Relaxed structures from a DFT study of interstitial H at the 1/2⟨110⟩ edge dislocation in Au (Fm-3m)

They can include metastable forms and reference structures, such as a clean host or a free molecule. Learned potentials proposed many of the starting structures, and made any amorphous part.

The defect in the perfect supercell (Au288H), relaxed in PBEsol with the first 36 atoms held:
289
Lattice="23.0967 0 0 11.5484 21.2157 0 0 0 10.0012" pbc="T T T"
Au 11.548 7.072 0
Au 17.323 14.144 0
Au 7.218 2.357 0.833
Au 15.879 9.429 0.833
Au 18.766 9.429 0.833
Au 21.653 9.429 0.833
Au 5.774 4.715 1.667
Au 8.661 4.715 1.667
Au 17.323 11.787 1.667
Au 10.105 7.072 2.5
Au 24.54 7.072 2.5
Au 5.774 2.357 3.334
Au 14.436 9.429 3.334
Au 17.323 9.429 3.334
Au 20.21 9.429 3.334
Au 4.331 4.715 4.167
Au 7.218 4.715 4.167
Au 18.766 11.787 4.167
Au 11.548 7.072 5.001
Au 17.323 14.144 5.001
Au 7.218 2.357 5.834
Au 15.879 9.429 5.834
Au 18.766 9.429 5.834
Au 21.653 9.429 5.834
Au 5.774 4.715 6.668
Au 8.661 4.715 6.668
Au 17.323 11.787 6.668
Au 10.105 7.072 7.501
Au 24.54 7.072 7.501
Au 5.774 2.357 8.334
Au 14.436 9.429 8.334
Au 17.323 9.429 8.334
Au 20.21 9.429 8.334
Au 4.331 4.715 9.168
Au 7.218 4.715 9.168
Au 18.766 11.787 9.168
Au 5.774 7.07 -0.001
Au 8.662 7.071 -0.001
Au 1.444 2.358 0.831
Au 4.332 2.358 0.833
Au 10.104 2.358 0.831
Au 12.992 2.357 0.824
Au 15.877 2.365 0.819
Au 18.766 2.365 0.818
Au 21.652 2.357 0.825
Au 7.22 9.422 0.832
Au 10.108 9.427 0.83
Au 12.993 9.429 0.832
Au 24.538 9.427 0.83
Au 27.426 9.422 0.831
Au 10.108 16.5 0.83
Au 12.996 16.499 0.827
Au 15.881 16.5 0.828
Au 18.766 16.5 0.828
Au 21.651 16.499 0.826
Au 24.539 16.5 0.827
Au 27.425 16.498 0.82
Au 30.319 16.496 0.821
Au 25.974 18.86 1.65
Au 28.869 18.895 1.554
Au 2.887 4.714 1.665
Au 11.548 4.715 1.663
Au 14.434 4.719 1.659
Au 17.322 4.719 1.658
Au 20.21 4.718 1.658
Au 23.096 4.715 1.662
Au 8.668 11.776 1.661
Au 11.553 11.784 1.662
Au 14.438 11.785 1.665
Au 20.209 11.785 1.665
Au 23.093 11.785 1.662
Au 25.978 11.777 1.661
Au 28.871 11.77 1.662
Au 11.557 18.858 1.66
Au 14.442 18.858 1.662
Au 17.323 18.858 1.662
Au 20.205 18.858 1.661
Au 23.089 18.857 1.657
Au 31.766 18.859 1.656
Au 1.447 0.001 2.497
Au 4.332 0.001 2.498
Au 7.217 0 2.498
Au 10.101 0 2.495
Au 12.988 0.001 2.489
Au 15.875 0.009 2.481
Au 18.769 0.009 2.482
Au 21.656 0.001 2.492
Au 4.33 7.069 2.5
Au 7.218 7.069 2.5
Au 12.991 7.074 2.498
Au 15.879 7.074 2.495
Au 18.766 7.074 2.495
Au 21.654 7.074 2.497
Au 10.111 14.139 2.494
Au 12.995 14.141 2.494
Au 15.88 14.142 2.498
Au 18.766 14.142 2.498
Au 21.651 14.142 2.495
Au 24.536 14.14 2.494
Au 27.416 14.111 2.488
Au 30.328 14.111 2.488
Au 2.888 2.358 3.331
Au 8.66 2.358 3.332
Au 11.547 2.359 3.328
Au 14.432 2.365 3.321
Au 17.322 2.361 3.318
Au 20.212 2.366 3.321
Au 23.097 2.359 3.327
Au 5.774 9.42 3.333
Au 8.664 9.423 3.332
Au 11.55 9.429 3.332
Au 23.096 9.43 3.333
Au 25.982 9.424 3.332
Au 28.874 16.391 3.325
Au 11.558 16.497 3.326
Au 14.441 16.498 3.328
Au 17.323 16.499 3.328
Au 20.207 16.498 3.326
Au 23.091 16.497 3.325
Au 25.979 16.496 3.324
Au 31.767 16.495 3.327
H 28.887 18.265 3.32
Au 10.104 4.715 4.164
Au 12.99 4.718 4.161
Au 15.878 4.72 4.157
Au 18.766 4.72 4.157
Au 21.654 4.72 4.161
Au 24.54 4.715 4.164
Au 7.221 11.77 4.166
Au 10.106 11.784 4.163
Au 12.993 11.786 4.164
Au 15.88 11.786 4.166
Au 21.653 11.786 4.165
Au 24.54 11.786 4.163
Au 27.426 11.771 4.166
Au 13.007 18.858 4.162
Au 15.884 18.857 4.163
Au 18.764 18.857 4.162
Au 21.642 18.858 4.159
Au 24.507 18.861 4.159
Au 27.339 18.894 4.196
Au 30.408 18.897 4.204
Au 33.241 18.863 4.163
Au 0.015 0.008 4.999
Au 2.893 0.003 4.998
Au 5.775 0 4.999
Au 8.656 0.001 4.997
Au 11.535 0.006 4.995
Au 14.413 0.025 4.992
Au 17.322 0.011 4.981
Au 20.234 0.027 4.996
Au 5.774 7.069 5.001
Au 8.662 7.07 5.001
Au 14.435 7.074 4.997
Au 17.322 7.074 4.996
Au 20.21 7.074 4.996
Au 23.097 7.074 4.998
Au 25.983 7.071 5.001
Au 8.661 14.141 4.995
Au 11.549 14.143 4.994
Au 14.436 14.142 4.997
Au 20.21 14.142 4.997
Au 23.097 14.143 4.995
Au 25.986 14.141 4.995
Au 28.873 14.113 5.01
Au 1.448 2.362 5.831
Au 4.332 2.359 5.833
Au 10.101 2.361 5.832
Au 12.986 2.365 5.828
Au 15.877 2.368 5.819
Au 18.767 2.369 5.819
Au 21.659 2.368 5.829
Au 7.219 9.424 5.835
Au 10.105 9.429 5.833
Au 12.992 9.43 5.832
Au 24.54 9.43 5.833
Au 27.427 9.424 5.835
Au 10.111 16.502 5.826
Au 12.996 16.5 5.828
Au 15.881 16.5 5.829
Au 18.766 16.499 5.829
Au 21.651 16.499 5.827
Au 24.537 16.501 5.824
Au 27.426 16.499 5.829
Au 30.321 16.498 5.831
Au 28.872 18.863 6.646
Au 2.888 4.716 6.666
Au 11.547 4.717 6.664
Au 14.434 4.719 6.661
Au 17.321 4.721 6.658
Au 20.21 4.72 6.661
Au 23.098 4.719 6.663
Au 8.661 11.786 6.665
Au 11.549 11.786 6.663
Au 14.436 11.786 6.665
Au 20.209 11.786 6.665
Au 23.096 11.786 6.663
Au 25.985 11.786 6.665
Au 28.871 11.778 6.671
Au 11.567 18.861 6.667
Au 14.444 18.859 6.664
Au 17.324 18.857 6.664
Au 20.204 18.858 6.663
Au 23.081 18.86 6.663
Au 25.959 18.863 6.67
Au 31.787 18.864 6.675
Au 1.452 0.004 7.5
Au 4.334 0.001 7.499
Au 7.216 0 7.499
Au 10.098 0.003 7.498
Au 12.98 0.007 7.496
Au 15.873 0.007 7.472
Au 18.771 0.008 7.474
Au 21.665 0.007 7.5
Au 4.331 7.071 7.501
Au 7.218 7.071 7.501
Au 12.992 7.073 7.498
Au 15.878 7.075 7.496
Au 18.766 7.075 7.496
Au 21.653 7.073 7.498
Au 10.106 14.143 7.492
Au 12.993 14.143 7.495
Au 15.879 14.143 7.498
Au 18.766 14.142 7.499
Au 21.653 14.143 7.495
Au 24.54 14.143 7.493
Au 27.428 14.142 7.501
Au 30.316 14.142 7.502
Au 2.889 2.36 8.333
Au 8.659 2.359 8.334
Au 11.544 2.361 8.331
Au 14.434 2.361 8.323
Au 17.321 2.366 8.314
Au 20.21 2.361 8.323
Au 23.1 2.362 8.331
Au 5.774 9.427 8.335
Au 8.662 9.429 8.332
Au 11.55 9.428 8.331
Au 23.096 9.429 8.332
Au 25.983 9.429 8.332
Au 11.552 16.5 8.329
Au 14.438 16.5 8.329
Au 17.323 16.5 8.329
Au 20.209 16.499 8.328
Au 23.095 16.5 8.326
Au 25.979 16.498 8.326
Au 28.872 16.504 8.325
Au 31.766 16.498 8.329
Au 27.414 18.863 9.128
Au 30.328 18.862 9.131
Au 10.104 4.716 9.167
Au 12.991 4.716 9.162
Au 15.877 4.719 9.159
Au 18.765 4.719 9.158
Au 21.653 4.715 9.162
Au 24.541 4.715 9.166
Au 7.22 11.784 9.168
Au 10.109 11.784 9.161
Au 12.994 11.786 9.163
Au 15.88 11.786 9.166
Au 21.652 11.786 9.164
Au 24.537 11.785 9.162
Au 27.426 11.784 9.167
Au 13.001 18.859 9.165
Au 15.882 18.858 9.164
Au 18.764 18.858 9.163
Au 21.646 18.858 9.163
Au 24.529 18.858 9.159
Au 33.214 18.859 9.165
Au 0.004 0.002 9.999
Au 2.89 0.002 10
Au 5.775 0 10
Au 8.659 0.001 9.998
Au 11.545 0.001 9.997
Au 14.435 0.002 9.985
Au 17.321 0.024 9.959
Au 20.209 0.001 9.988
Au 14.435 7.073 9.997
Au 17.322 7.074 9.996
Au 20.209 7.073 9.997
Au 23.096 7.072 9.999
Au 25.983 7.07 10
Au 8.668 14.139 9.994
Au 11.552 14.142 9.994
Au 14.437 14.142 9.996
Au 20.209 14.142 9.997
Au 23.095 14.143 9.994
Au 25.98 14.14 9.993
Au 28.872 14.141 9.999
